Simulation summary

According to r2SCAN+D3(BJ), a two-dimensional crystal of SiP (bilayer, one layer rotated by 180°, P directly above Si) has a binding energy of the two layers of 0.295 J/m².

According to rVV10, a two-dimensional crystal of Te2Se (parallel bilayer, Te-on-Se stacking) has a binding energy of the two layers of 0.281 J/m².

According to r2SCAN+rVV10, a two-dimensional crystal of Bi2Pb2S5 (double layer, interlayer rotation 180°, S over a subsurface S site) has a binding energy of the two layers of 0.281 J/m².

At the r2SCAN+D3(BJ) level, a sheet of Te2As2S (two layers, turned 180°, Te over S) shows a binding energy of the two layers of 0.345 J/m².